Compound & Symmetry & Case & Theory & Remark & Result \\
\hline
titanium nitride & Fm$\bar{3}$m & Pt diffusing by the vacancy mechanism, on N's site, paired with a vacancy of N, rich limits set by the pure elements or spontaneous vacancies, ignoring other compounds & optB86b-vdW on r2SCAN geometries & the same calculation in r2SCAN missed its lab check; diffusion in real samples may be far faster & activation energy of diffusion with equilibrium vacancies (Ti-rich) 3.37 eV; activation energy of diffusion with equilibrium vacancies (N-rich) 5.89 eV \\
WC & P-6m2 & Mn migration by the vacancy mechanism, on W's site, paired with a vacancy of W, rich limits set by the pure elements or spontaneous vacancies, ignoring other compounds & PBEsol on r2SCAN geometries & the same calculation in r2SCAN missed its lab check; diffusion in real samples may be far faster & activation energy of diffusion with equilibrium vacancies (W-rich) 10.61 eV; activation energy of diffusion with equilibrium vacancies (C-rich) 10.12 eV \\
ruthenium aluminide & Pm$\bar{3}$m & Cu diffusing by the vacancy mechanism, on Ru's site, paired with a vacancy of Ru, rich limits set by the pure elements or spontaneous vacancies, ignoring other compounds & PBEsol on r2SCAN geometries & the same calculation in r2SCAN missed its lab check; an upper bound; diffusion in real samples may be far faster & activation energy of diffusion with equilibrium vacancies (Ru-rich) 4.07 eV; activation energy of diffusion with equilibrium vacancies (Al-rich) 2.82 eV \\
Nb2N & P-31m & Mo migration by the vacancy mechanism, on Nb's site, paired with a vacancy of Nb, rich limits set by the pure elements or spontaneous vacancies, ignoring other compounds & RPBE on r2SCAN geometries & the same calculation in r2SCAN missed its lab check; a lower path may be missing; diffusion in real samples may be far faster & activation energy of diffusion with equilibrium vacancies (Nb-rich) 5.58 eV; activation energy of diffusion with equilibrium vacancies (N-rich) 4.36 eV \\
osmium & P6$_3$/mmc & Ru diffusing by the vacancy mechanism, on Os's site, paired with a vacancy of Os & RPBE on r2SCAN geometries & the same calculation in r2SCAN missed its lab check on differences between solutes & activation energy of diffusion with equilibrium vacancies 6.04 eV; activation energy of diffusion at a fixed vacancy concentration 2.96 eV \\
NiAl & Pm-3m & Pd migration by the vacancy mechanism, on Ni's site, paired with a vacancy of Ni, rich limits set by the pure elements or spontaneous vacancies, ignoring other compounds & RPBE on r2SCAN geometries & the same calculation in r2SCAN missed its lab check; an upper bound; diffusion in real samples may be far faster & activation energy of diffusion with equilibrium vacancies (Ni-rich) 3.38 eV; activation energy of diffusion with equilibrium vacancies (Al-rich) 2.34 eV \\
tantalum carbide & Fm$\bar{3}$m & Ni diffusing by the vacancy mechanism, on Ta's site, paired with a vacancy of Ta, rich limits set by the pure elements or spontaneous vacancies, ignoring other compounds & RPBE on r2SCAN geometries & the same calculation in r2SCAN missed its lab check; a lower path may be missing; diffusion in real samples may be far faster & activation energy of diffusion with equilibrium vacancies (Ta-rich) 6.26 eV; activation energy of diffusion with equilibrium vacancies (C-rich) 5.85 eV \\
HfB2 & P6/mmm & Cu migration by the vacancy mechanism, on Hf's site, paired with a vacancy of Hf, rich limits set by the pure elements or spontaneous vacancies, ignoring other compounds & r²SCAN & this method missed its lab check; may not be converged with the cell's size; an upper bound; diffusion in real samples may be far faster & activation energy of diffusion with equilibrium vacancies (Hf-rich) 9.31 eV; activation energy of diffusion with equilibrium vacancies (B-rich) 6.10 eV \\
TiAl3 & I4/mmm & Hf migration by the vacancy mechanism, on Al's site, paired with a vacancy of Al, rich limits set by the pure elements or spontaneous vacancies, ignoring other compounds & PBEsol on r2SCAN geometries & the same calculation in r2SCAN missed its lab check; an upper bound; diffusion in real samples may be far faster & activation energy of diffusion with equilibrium vacancies (Ti-rich) 2.98 eV; activation energy of diffusion with equilibrium vacancies (Al-rich) 3.52 eV \\
dimolybdenum nitride & I4$_1$/amd & Ti diffusing by the vacancy mechanism, on Mo's site, paired with a vacancy of Mo, rich limits set by the pure elements or spontaneous vacancies, ignoring other compounds & optB86b-vdW on r2SCAN geometries & the same calculation in r2SCAN missed its lab check; the host's order may not be its lowest; the perfect host can distort, which makes this less sure; may not be converged with the cell's size; a lower path may be missing; diffusion in real samples may be far faster & activation energy of diffusion with equilibrium vacancies (Mo-rich) 3.20 eV; activation energy of diffusion with equilibrium vacancies (N-rich) 2.95 eV \\
ditungsten carbide & P$\bar{3}$1m & Cu diffusing by the vacancy mechanism, on W's site, paired with a vacancy of W, rich limits set by the pure elements or spontaneous vacancies, ignoring other compounds & PBEsol on r2SCAN geometries & the same calculation in r2SCAN missed its lab check; diffusion in real samples may be far faster & activation energy of diffusion with equilibrium vacancies (W-rich) 4.53 eV; activation energy of diffusion with equilibrium vacancies (C-rich) 4.42 eV \\
rhenium & P6$_3$/mmc & Ni diffusing by the vacancy mechanism, on Re's site, paired with a vacancy of Re & optB86b-vdW on r2SCAN geometries & the same calculation in r2SCAN missed its lab check on differences between solutes & activation energy of diffusion with equilibrium vacancies 5.10 eV; activation energy of diffusion at a fixed vacancy concentration 1.76 eV \\
pentatitanium trisilicide & P6$_3$/mcm & Ni diffusing by the vacancy mechanism, on Ti's site, paired with a vacancy of Ti, rich limits set by the pure elements or spontaneous vacancies, ignoring other compounds & RPBE on r2SCAN geometries & the same calculation in r2SCAN missed its lab check; a lower electronic state may exist; diffusion in real samples may be far faster & activation energy of diffusion with equilibrium vacancies (Ti-rich) 4.95 eV; activation energy of diffusion with equilibrium vacancies (Si-rich) 3.75 eV \\
TaSi2 & P6222 & Ni migration by the vacancy mechanism, on Ta's site, paired with a vacancy of Ta, rich limits set by the pure elements or spontaneous vacancies, ignoring other compounds & optB86b-vdW on r2SCAN geometries & the same calculation in r2SCAN missed its lab check; an upper bound; diffusion in real samples may be far faster & activation energy of diffusion with equilibrium vacancies (Ta-rich) 7.98 eV; activation energy of diffusion with equilibrium vacancies (Si-rich) 6.62 eV \\
hafnium nitride & Fm$\bar{3}$m & Zn diffusing by the vacancy mechanism, on N's site, paired with a vacancy of N, rich limits set by the pure elements or spontaneous vacancies, ignoring other compounds & RPBE on r2SCAN geometries & the same calculation in r2SCAN missed its lab check; diffusion in real samples may be far faster & activation energy of diffusion with equilibrium vacancies (Hf-rich) 3.04 eV; activation energy of diffusion with equilibrium vacancies (N-rich) 3.81 eV \\
titanium disilicide & Fddd & Rh diffusing by the vacancy mechanism, on Ti's site, paired with a vacancy of Ti, axes a < b < c, rich limits set by the pure elements or spontaneous vacancies, ignoring other compounds & r²SCAN & this method missed its lab check; an upper bound; diffusion in real samples may be far faster & activation energy of diffusion with equilibrium vacancies (Ti-rich) 7.72 eV; activation energy of diffusion with equilibrium vacancies (Si-rich) 6.13 eV \\